TASK on r²SCAN+rVV10 geometries gives HfS2, P-3m1 phase, with 11.1% of Hf replaced by V (1.7 × 10^21 cm^-3) (bulk layered crystal, periodic array of neutral dopants, at the undoped r2SCAN+rVV10 lattice, no spin-orbit coupling) (remark: not checked against measurements) a centroid of the minority-spin V d resonance in the conduction band, measured from the valence band maximum of 2.43 eV, a lowest energy of the minority-spin V d-like level lying in the conduction band, measured from the valence-band maximum of 1.68 eV, a top of the minority-spin-channel V d band inside the conduction band, referenced to the VBM of 3.63 eV, an occupation of the minority-spin V d state in the CB of 0.0 % and a share on V of the minority-spin V d level in the conduction band of 57 %.